Formula  System  Theory  Remark  Result
a-SiO2 (4.1 OH/nm²)  reaction [C2F3O2]* + HfCl4 → Cl* + [C2F3O2]HfCl3 at a full inhibitor layer of CF3COOH (bound by CF3COOH + OH* → C2O2F3* + H2O; 3.4 per nm²), less one molecule per cell,, 1.45 nm² cell  HSE06-D3(BJ)//r²SCAN+rVV10  not checked against measurements; one patch of a glass that a learned potential made; the slab has a lower form  transition-state level, with the zero of energy at the separated reactants 0.45 eV; activation barrier from the adsorbed state 1.36 eV; final-state energy with products adsorbed, relative to reactants at infinite separation -0.30 eV; reaction energy including product desorption, relative to the separated reactants 0.16 eV
a-Al2O3 (7.2 OH/nm²)  reaction [C5HF6O2]* + MoCl5 → Cl* + [C5HF6O2]MoCl4 at a full inhibitor layer of hexafluoroacetylacetone (enol) (bound by Hhfac + OH* → C5HO2F6* + H2O; 2.7 per nm²), less one molecule per cell,, 1.11 nm² cell  rev-vdW-DF2//r²SCAN+rVV10  not checked against measurements; from a constrained structure, not a true saddle; one patch of a glass that a learned potential made; the slab has a lower form; the true top may be higher  transition-state level, with the zero of energy at the separated reactants 0.68 eV; activation barrier from the adsorbed state 1.25 eV
clean Ru(0001)  reaction Hf(NMe2)4 → C8H23HfN4* + H* (by C-H scission; Hf(NMe2)4 = tetrakis(dimethylamido)hafnium) at a full inhibitor layer of (dimethylamino)trimethylsilane (bound by SiMe3(NMe2) → SiC5H14N* + ½ H2; 1.9 per nm²), less one molecule per cell,, 1.57 nm² cell  r²SCAN+rVV10  not checked against measurements; an unconfirmed saddle; the inhibitors move aside, over an unknown barrier  transition-state level, with the zero of energy at the separated reactants -2.44 eV; TS energy on the inhibited surface relative to that on the uninhibited surface, each at its best site 1.13 eV
amorphous Si3N4 with surface densities of 4.3 NH2 and 4.3 NH per nm²  reaction [C2H2N3]* + Ru(tmm)(CO)3 → [C2H2N3]Ru(tmm)(CO)2* + CO (Ru(tmm)(CO)3 = tricarbonyl(trimethylenemethane)ruthenium) at a full inhibitor layer of 1,2,4-triazole (bound by triazole + NH2* → C2H2N3* + NH3; 3.4 per nm²), less one molecule per cell,, 1.16 nm² cell  HSE06-D3(BJ)//r²SCAN+rVV10  not checked against measurements; from a constrained structure, not a true saddle; its edge-sharing tetrahedra may be unusually reactive; one patch of a glass that a learned potential made; the slab has a lower form  transition-state level, with the zero of energy at the separated reactants 0.34 eV; activation barrier from the adsorbed state 1.14 eV
amorphous SiOCN with 11 at.% H (Si40O40N18C10H14 model)  reaction Si-N + H2O → Si-OH + H-N of one molecule with one Si-N bond, mean over 3 typical bonds  PBE0-D3(BJ) on r²SCAN+rVV10 geometries  barely checked against measurements; the glass is a bond-switching model; probably about 0.2 eV too low, to judge by coupled cluster on molecules; at some sites the attacked bond doesn't fully break; at some sites it includes a lasting rearrangement of the glass; at some sites a higher saddle may lie on the way  transition state energy E_TS (referenced to the free gas and pristine glass) 1.50 eV
clean W(110)  reaction [C2H5S]* + MoCl5 → Cl* + [C2H5S]MoCl4 at a full inhibitor layer of ethanethiol (bound by EtSH → C2H5S* + ½ H2; 6.1 per nm²), 1.48 nm² cell  optB88-vdW//r²SCAN+rVV10  not checked against measurements  transition-state level, with the zero of energy at the separated reactants 0.74 eV; final-state energy with products adsorbed, relative to reactants at infinite separation 0.62 eV; reaction energy including product desorption, relative to the separated reactants 1.35 eV
a-HfO2 (6.7 OH/nm²)  reaction [C2H3O2]* + Hf(MeCp)2Me2 → Me* + [C2H3O2]Hf(MeCp)2Me* (Hf(MeCp)2Me2 = dimethylbis(methylcyclopentadienyl)hafnium) at a full inhibitor layer of acetic acid (bound by AcOH + OH* → C2H3O2* + H2O; 6.7 per nm²), 1.19 nm² cell  optB88-vdW//r²SCAN+rVV10  not checked against measurements; from a constrained structure, not a true saddle; one patch of a glass that a learned potential made  transition-state level, with the zero of energy at the separated reactants 1.00 eV; activation barrier from the adsorbed state 2.09 eV
bare Mo(110)  reaction Ru(EtCp)2 → C14H17Ru* + H* (by C-H scission; Ru(EtCp)2 = bis(ethylcyclopentadienyl)ruthenium) at a full inhibitor layer of (dimethylamino)trimethylsilane (bound by SiMe3(NMe2) → SiC5H14N* + ½ H2; 2.0 per nm²), 1.54 nm² cell  optB88-vdW//r²SCAN+rVV10  not checked against measurements; the inhibitors move aside, over an unknown barrier  transition-state level, with the zero of energy at the separated reactants 0.63 eV; activation barrier from the adsorbed state 1.57 eV; TS energy on the inhibited surface relative to that on the uninhibited surface, each at its best site 3.11 eV; final-state energy with products adsorbed, relative to reactants at infinite separation -0.38 eV
AlN(0001), with NH2 on three in four of the top Al atoms and NH3 on the rest  reaction N-H* + MoO2Cl2 → N-MoO2Cl* + HCl, 1.00 nm² cell  r²SCAN+rVV10  this method missed its lab check on barriers; a higher saddle may lie on the way; a lower path may exist; other bonds change too; the polar slab has an unscreened field; the saddle may be that of another motion  transition-state level, with the zero of energy at the separated reactants -0.16 eV
porous organosilicate glass (SiCOH) with two methyl groups to three Si (modelled as Si27C18O45H54)  reaction Si-CH3 + H2 → Si-H + CH4 of one molecule with one Si-CH3 bond, at one 1.84 Å bond picked as typical, with the attacked Si bonded to 3 O and 1 C, and the leaving C to 3 H and 1 Si at angles of 111°, 111° and 112° to the bond  rev-vdW-DF2 on r²SCAN+rVV10 geometries  barely checked against measurements; the glass is a bond-switching model; other bonds change too; probably about 0.2 eV too low, to judge by coupled cluster on molecules  transition state energy E_TS (referenced to the free gas and pristine glass) 2.92 eV; E_act with respect to the molecule's most favorable state next to the bond 2.98 eV
bare Pt(111)  reaction Hf(NMe2)4 → C8H23HfN4* + H* (by C-H scission; Hf(NMe2)4 = tetrakis(dimethylamido)hafnium) at a full inhibitor layer of (dimethylamino)trimethylsilane (bound by SiMe3(NMe2) → SiC5H14N* + ½ H2; 1.8 per nm²), less one molecule per cell,, 1.67 nm² cell  r²SCAN+rVV10  not checked against measurements  transition-state level, with the zero of energy at the separated reactants -2.63 eV; activation barrier from the adsorbed state 0.79 eV; TS energy on the inhibited surface relative to that on the uninhibited surface, each at its best site 0.90 eV; final-state energy with products adsorbed, relative to reactants at infinite separation -3.56 eV
Si(100)-(2×1) surface with every surface dimer terminated by one Cl per atom  etch step (*Ge)SiCl3 + Cl(g) → *Ge• + SiCl4(g) (Cl• breaking the last Si-Ge back bond, from the Si side; once the site has reacted with 2 Cl2; Ge in place of two of the site's Si neighbours), 1.18 nm² cell  RPBE//r²SCAN+rVV10  r2SCAN+rVV10 missed its lab check on barriers; includes the strain of a crowded layer; semilocal DFT tends to lower or remove radicals' barriers; without the halogen atom's spin-orbit coupling  relative energy of the transition state, with the separated reactants as zero 0.24 eV
wz-CoO(0001) with 5.7 bridging OH nm⁻², as a model of the native oxide on cobalt  reaction O-H* + HfCl4 → O-HfCl3* + HCl at a full inhibitor layer of acetylacetone (enol) (bound by Hacac + OH* → C5H7O2* + H2O; 2.8 per nm²), 1.40 nm² cell  r²SCAN+rVV10  not checked against measurements; from a constrained structure, not a true saddle; the products lie above the transition state  transition-state level, with the zero of energy at the separated reactants -1.47 eV; TS energy on the inhibited surface relative to that on the uninhibited surface, each at its best site 1.04 eV
a-TiO2 (4.1 OH/nm²)  reaction O-H* + Ru(tmm)(CO)3 → O-Ru(CO)3(tmm·H)* (Ru(tmm)(CO)3 = tricarbonyl(trimethylenemethane)ruthenium) at a full inhibitor layer of 3-hexyne (bound by hexyne + H* → C6H11*; 2.7 per nm²), less one molecule per cell,, 1.46 nm² cell  ωB97M-V//r²SCAN+rVV10  not checked against measurements; its electronic state is in doubt; one patch of a glass that a learned potential made  transition-state level, with the zero of energy at the separated reactants 0.67 eV; activation barrier from the adsorbed state 1.45 eV
hydrogenated amorphous silicon carbonitride (SiCN:H) with 21% H (modelled as Si46N32C26H28)  reaction Si-H + NH3 → Si-NH2 + H2 of one molecule with one Si-H bond, mean over 3 typical bonds  PBE0-D3(BJ) on r²SCAN+rVV10 geometries  barely checked against measurements; the glass is a bond-switching model; this glass's gap and easiest reactions may be those of defects; probably about 0.2 eV too low, to judge by coupled cluster on molecules; at some sites a higher saddle may lie on the way  transition state energy E_TS (referenced to the free gas and pristine glass) 1.85 eV; E_act with respect to the molecule's most favorable state next to the bond 1.90 eV
hydroxylated ZrO2(-111) in the monoclinic phase, with 4.5 bridging OH/nm²  reaction O-H* + Ru(tmm)(CO)3 → O-Ru(CO)3(tmm·H)* (Ru(tmm)(CO)3 = tricarbonyl(trimethylenemethane)ruthenium) at a full inhibitor layer of 3-hexyne (bound by hexyne + H* → C6H11*; 3.0 per nm²), less one molecule per cell,, 1.33 nm² cell  HSE06-D3(BJ)//r²SCAN+rVV10  not checked against measurements; the reference layer relaxed to a lower form  transition-state level, with the zero of energy at the separated reactants 0.86 eV; activation barrier from the adsorbed state 1.43 eV; TS energy on the inhibited surface relative to that on the uninhibited surface, each at its best site 0.67 eV; final-state energy with products adsorbed, relative to reactants at infinite separation -0.23 eV
amorphous Si36O75H6 cell representing SiO2 with one OH per six silicon atoms  reaction Si-O + HCl → Si-Cl + H-O of one molecule with one Si-O bond, at one 1.64 Å bond picked as typical, with the attacked Si bonded to 4 O, and the leaving O to 2 Si at an angle of 132° to the bond  PBE0-D3(BJ) on r²SCAN+rVV10 geometries  barely checked against measurements; the glass is a bond-switching model; probably about 0.2 eV too low, to judge by coupled cluster on molecules; the highest of 2 saddles; includes a lasting rearrangement of the glass  transition state energy E_TS (referenced to the free gas and pristine glass) 1.74 eV
clean Cu(111)  reaction CoCp2 → Co(C5H5)* + C5H5* (CoCp2 = bis(cyclopentadienyl)cobalt) at a full inhibitor layer of acetylacetone (enol) (bound by Hacac → C5H7O2* + ½ H2; 2.7 per nm²), 1.48 nm² cell  r²SCAN+rVV10  not checked against measurements; a spectator ligand has slipped on or left its metal; from a constrained structure, not a true saddle; the inhibitors move aside, over an unknown barrier  transition-state level, with the zero of energy at the separated reactants 0.66 eV; activation barrier from the adsorbed state 1.38 eV; TS energy on the inhibited surface relative to that on the uninhibited surface, each at its best site 0.51 eV
Cu2O(100) with 5.6 bridging OH per nm² (a model of copper's native oxide)  reaction [C5H7O2]* + Ru(tmm)(CO)3 → [C5H7O2]Ru(tmm)(CO)2* + CO (Ru(tmm)(CO)3 = tricarbonyl(trimethylenemethane)ruthenium) at a full inhibitor layer of acetylacetone (enol) (bound by Hacac + OH* → C5H7O2* + H2O; 2.8 per nm²), less one molecule per cell,, 1.43 nm² cell  r²SCAN+rVV10  not checked against measurements; an unconfirmed saddle  transition-state level, with the zero of energy at the separated reactants 1.50 eV; activation barrier from the adsorbed state 2.14 eV
CaMgSi2O6 with an amorphous structure  reaction Si-O + H2O → Si-OH + H-O of one molecule with one Si-O bond, at one 1.62 Å bond picked as typical, with the attacked Si bonded to 4 O, and the leaving O to 1 Si and 2 Ca at angles of 94° and 108° to the bond  r²SCAN+rVV10  barely checked against measurements; a learned potential made the glass; other bonds change too; probably about 0.2 eV too low, to judge by coupled cluster on molecules; the search is unsure in glasses with a metal; the highest of 2 saddles; a higher saddle may lie on the way  transition state energy E_TS (referenced to the free gas and pristine glass) 1.04 eV
OSG (SiCOH) with a Si-CH2-Si to Si-O-Si ratio of 1:3 (Si32C16O48H32 cell)  reaction Si-C + H2 → Si-H + H-C of one molecule with one Si-C bond, lowest found in a search over such bonds  rev-vdW-DF2 on r²SCAN+rVV10 geometries  barely checked against measurements; the glass is a bond-switching model; probably about 0.2 eV too low, to judge by coupled cluster on molecules  transition state energy E_TS (referenced to the free gas and pristine glass) 2.60 eV
borophosphosilicate glass with three B and two P to 14 Si (modelled as Si28B6P4O75)  reaction Si-O + H2 → Si-H + H-O of one molecule with one Si-O bond, at one 1.6 Å bond picked for a low transition state, with the attacked Si bonded to 4 O, and the leaving O to 2 Si at an angle of 149° to the bond  rev-vdW-DF2 on r²SCAN+rVV10 geometries  barely checked against measurements; the glass is a bond-switching model; other bonds change too; probably about 0.2 eV too low, to judge by coupled cluster on molecules; a higher saddle may lie on the way  transition state energy E_TS (referenced to the free gas and pristine glass) 1.60 eV; E_act with respect to the molecule's most favorable state next to the bond 1.42 eV
Hf2Si2O5N2 with an amorphous structure  reaction Hf-N + NH3 → Hf-NH2 + H-N of one molecule with one Hf-N bond, lowest found in a search over such bonds  r²SCAN on r²SCAN+rVV10 geometries  barely checked against measurements; a learned potential made the glass; probably about 0.2 eV too low, to judge by coupled cluster on molecules; the search is unsure in glasses with a metal; the attacked bond doesn't fully break; a higher saddle may lie on the way  transition state energy E_TS (referenced to the free gas and pristine glass) 0.02 eV
clean C54-TiSi2(001)  reaction Hf(NMe2)4 → C8H23HfN4* + H* (by C-H scission; Hf(NMe2)4 = tetrakis(dimethylamido)hafnium) at a full inhibitor layer of 3-hexyne (bound by hexyne → C6H9* + H*; 2.6 per nm²), 1.57 nm² cell  r²SCAN+rVV10  not checked against measurements; the slab has a lower form  transition-state level, with the zero of energy at the separated reactants 1.10 eV; activation barrier from the adsorbed state 1.78 eV; TS energy on the inhibited surface relative to that on the uninhibited surface, each at its best site 3.56 eV